Task: estimate the DFT-r2SCAN result for RbAl(SO4)2 [C2/m].
Answer: formation energy per atom -2.1 eV/atom

Q: What does DFT-r2SCAN give for CaNiIn [Pnma]?
A: The formation energy per atom is -0.3 eV/atom.

Task: estimate the DFT-r2SCAN result for MgAuO2 [P-1].
Answer: formation energy per atom -1.5 eV/atom

Task: estimate the r2SCAN+rVV10 result for KSrTaS4 [P21/m].
Answer: formation energy per atom -1.7 eV/atom

Task: estimate the DFT-r2SCAN result for Ca3Ni8Pd [R-3m].
Answer: formation energy per atom -0.2 eV/atom

Task: estimate the DFT-r2SCAN result for La3Rh4Si4 [Immm].
Answer: formation energy per atom -1.1 eV/atom

Task: estimate the r2SCAN+rVV10 result for Cs2MnNp2S6 [C2/m].
Answer: formation energy per atom -1.6 eV/atom

Q: What does DFT-r2SCAN give for V6Ru5Rh [C2/m]?
A: The formation energy per atom is -0.3 eV/atom.

Q: What does r2SCAN+rVV10 give for Li2SiTe3 [Cmc21]?
A: The formation energy per atom is -0.6 eV/atom.

Q: What does DFT-r2SCAN give for KSbBrF3 [P-1]?
A: The formation energy per atom is -2.4 eV/atom.

Task: estimate the DFT-r2SCAN result for CaPbTi2O6 [Amm2].
Answer: formation energy per atom -3.0 eV/atom

Task: estimate the DFT-r2SCAN result for NiRu2Ir9 [P4/mmm].
Answer: formation energy per atom 0.0 eV/atom

Q: What does DFT-r2SCAN give for Au4In2Ge [P-1]?
A: The formation energy per atom is -0.1 eV/atom.

Q: What does DFT-r2SCAN give for CaIn2ZrO6 [R3]?
A: The formation energy per atom is -2.7 eV/atom.

Q: What does DFT-r2SCAN give for Y3CmZr4O14 [R-3m]?
A: The formation energy per atom is -3.7 eV/atom.

Q: What does DFT-r2SCAN give for Sr3Au9Ge2 [Pnnm]?
A: The formation energy per atom is -0.6 eV/atom.